{"formula": "HCN adsorbed on the Hf/N termination of HfN(100)", "xc": "optB88-vdW//rev-vdW-DF2", "remark": "the same calculation in rev-vdW-DF2 missed its lab check; the program warned about an electronic state", "ΔE_ads (negative for stable adsorption) [eV]": -1.94, "ΔE_f (vs. CH₄(g), NH₃(g), H₂(g)) [eV]": 1.16}
{"formula": "h-BN-like AlN with 8.33% In substitution on the cation sublattice, layers constrained to be planar", "case": "wz (0001) in-plane lattice, ε_∥ = +1%, 1 SQS, Al₄₄In₄N₄₈", "xc": "r²SCAN+rVV10", "remark": "not checked against measurements", "energy difference from the wurtzite film, E − E_film(wurtzite) [meV per formula unit]": 397.4}
{"formula": "neutral Cu atom interacting with a neutral Lu atom in vacuum", "case": "lowest electronic state found, relative to the separated-atom limit", "xc": "scalar-relativistic MP2", "remark": "not checked against measurements; less sure, as one determinant describes the pair poorly", "potential energy of interaction with the atoms 0.8 Å apart [eV]": 395.4, "potential energy of interaction with the atoms 0.9 Å apart [eV]": 229.4, "potential energy of interaction with the atoms 1 Å apart [eV]": 137.7, "potential energy of interaction with the atoms 1.1 Å apart [eV]": 83.92, "potential energy of interaction with the atoms 1.2 Å apart [eV]": 51.26, "potential energy of interaction with the atoms 1.3 Å apart [eV]": 31.29}
{"formula": "w-CoO(0001) with a bridging OH density of 5.7 × 10¹⁴ cm⁻² (Co native oxide model)", "case": "reaction O-H* + Ru(dmbd)(CO)3 → O-Ru(CO)3(dmbd·H)* (Ru(dmbd)(CO)3 = tricarbonyl(2,3-dimethylbutadiene)ruthenium), A = 1.40 nm², P = 10 Pa", "xc": "transition-state theory on rev-vdW-DF2//r²SCAN+rVV10", "remark": "this method missed its lab check on sticking probabilities; a lower path may exist; the product can fall back, so it assumes a further step that takes 1 s; this method nearly closes the oxide's gap; with estimated vibrations", "common logarithm of the net per-site reaction rate in s⁻¹ at 150 °C, competition from other reactions ignored": -15.3, "common logarithm of the net per-site reaction rate in s⁻¹ at 250 °C, competition from other reactions ignored": -12.8, "common logarithm of the net per-site reaction rate in s⁻¹ at 350 °C, competition from other reactions ignored": -11.7, "common logarithm of the net per-site reaction rate in s⁻¹ at 450 °C, competition from other reactions ignored": -12.0}
{"formula": "*Ru(CH₂CHCHCH₂) + *O → *Ru(CH₂CHCCH₂) + *OH on Ru(101̄5)", "xc": "RPBE//rev-vdW-DF2", "remark": "this method puts whole depositions too far uphill", "ΔE_rxn (species adsorbed separately) [eV]": 0.58}
{"formula": "out-diffusion of hydrogen at the (111) face of palladium", "case": "absorbed H (up to 2.15 Å deep) to adsorbed, each in its lowest-energy site, 1.7 atoms/nm²", "xc": "RPBE on rescaled rev-vdW-DF2 geometries", "effective barrier for the overall process, ZPE not included [eV]": 0.00}
{"formula": "(3-aminopropyl)triethoxysilane adsorbed on hydroxylated monoclinic HfO2(-111), with 2.3 terminal OH and 2.3 bridging OH per nm²", "case": "molecularly adsorbed at 0.76 per nm²", "xc": "r²SCAN+rVV10", "remark": "partly dissociated, with a bond stretched by over 18%; a bond of the surface opens", "q_ads (Bader, net) [e]": 0.17, "E_vac(after adsorption) − E_vac(before adsorption) [eV]": -0.82}
{"formula": "gas-phase oxidative addition of SiH₄ to Ir(acac)(CO) to give IrH(SiH₃)(acac)(CO)", "case": "acac: acetylacetonate", "xc": "ωB97X-D3(BJ)", "charge on the iridium centre in the product by Hirshfeld partitioning [e]": 0.13}
{"formula": "MoN", "sg": "Pnma", "case": "Co on N's site, rich limits set by the pure elements or spontaneous vacancies, ignoring other compounds", "xc": "r2SCAN meta-GGA", "remark": "not checked against measurements; the perfect host can distort, which makes this less sure", "defect formation energy of dissolved Co, Mo-rich chemical potentials, bulk Co reference [eV]": 3.76, "defect formation energy of dissolved Co, N-rich chemical potentials, bulk Co reference [eV]": 4.79}
{"formula": "formation of [HfF₃(OH)(H₂O)₂] and H₂O from [HfF₂(OH)₂(H₂O)₂] and HF in aqueous solution", "xc": "ωB97M-V/C-PCM//B3LYP-D4 with no outer waters", "remark": "not checked against measurements, and ωB97M-V/SMD's mean absolute error on binding constants is 8.1 log units", "decadic logarithm of K_eq at 25 °C": 9.5}
{"formula": "Cu substituting for Si at the Σ5 (310)[001] symmetric tilt grain boundary in diamond-cubic Si", "case": "substituting for Si 1.9 Å from the boundary plane, charge 0, one solute atom per 0.94 nm²", "xc": "r2SCAN meta-GGA", "remark": "not checked against measurements", "solute segregation energy, referenced to a substitutional site in bulk Si (negative values favour segregation) [eV]": -0.65}
{"formula": "diffusion of the Al vacancy in bulk θ-CuAl2", "xc": "rev-vdW-DF2", "remark": "the same calculation in r2SCAN missed its lab check", "activation barrier for migration [eV]": 0.46}
{"formula": "an isolated pair of neutral Al and Y atoms", "case": "lowest electronic state found", "xc": "scalar-relativistic r²SCAN", "E(HOMO) at a distance of 0.5 Å [eV]": -2.82, "E(HOMO) at a distance of 0.6 Å [eV]": -4.55, "E(HOMO) at a distance of 0.7 Å [eV]": -4.13, "E(HOMO) at a distance of 0.8 Å [eV]": -3.49, "E(HOMO) at a distance of 0.9 Å [eV]": -4.04, "E(HOMO) at a distance of 1 Å [eV]": -3.95}
{"formula": "Zn in place of one Si atom 0.6 Å below the Co/Si-terminated CoSi(100) surface", "xc": "BEEF-vdW on rescaled rev-vdW-DF2 geometries", "remark": "the same calculation in rev-vdW-DF2 missed its lab check on pure metals; the clean slab may be magnetic", "Zn-for-Si substitution energy vs. solid zinc and silicon [eV]": 0.98}
{"formula": "Hf₀.₅Zr₀.₅O₂:Er (Pca2₁, 6.25% cation-site substitution, 1.56% of O sites vacant for charge balance)", "case": "zero external stress, one Hf₁₅Zr₁₅Er₂O₆₃ SQS supercell, one domain, index 1 for the long axis and 3 for the polar axis, pointing along P relative to fluorite", "xc": "DFT-LDA", "remark": "not checked against measurements", "elastic stiffness C11 [GPa]": 396, "elastic stiffness C22 [GPa]": 391, "elastic stiffness C33 [GPa]": 380, "elastic stiffness C23 [GPa]": 135, "elastic stiffness C13 [GPa]": 133, "elastic stiffness C12 [GPa]": 167}
{"formula": "a 4-layer stack of H-MoTe2 in AbA BcB CaC AbA stacking", "case": "sites lettered from the bottom, anions in capitals, doped by two symmetric gates, carriers at 300 K, atoms held fixed, steps are vacuum above minus below, each extrapolated to the plane midway between the outermost atoms", "xc": "rev-vdW-DF2", "remark": "the same calculation in r2SCAN+rVV10 missed its lab check", "electrostatic potential difference across the stack at an electron concentration of 3×10¹³ cm⁻² [mV]": -48.1}